Calculated properties

crystal; case; functional; remark; log₁₀ of the uptake-rate ratio of Mo(110) to hydroxylated Si3N4 at 250 °C; log₁₀ of the uptake-rate ratio of Mo(110) to hydroxylated Si3N4 at 400 °C; log₁₀ of the uptake-rate ratio of Mo(110) to hydroxylated Si3N4 at 550 °C
bare Mo(110) vs. β-Si3N4(0001) (6.0 nm⁻² OH, 6.0 nm⁻² NH); initial uptake of MoOF4 with no inhibitor, p_precursor = 10 Pa; transition-state theory on rev-vdW-DF2//r2SCAN+rVV10 (no better than guessing on published processes); "this method missed its lab check on sticking probabilities; first steps on ideal surfaces, not a film's selectivity; the slab has a lower form; this approach missed its lab check on selectivity; uptake on Mo(110) may be too high; uptake on hydroxylated Si3N4 is rough"; 6.5; 5.9; 5.4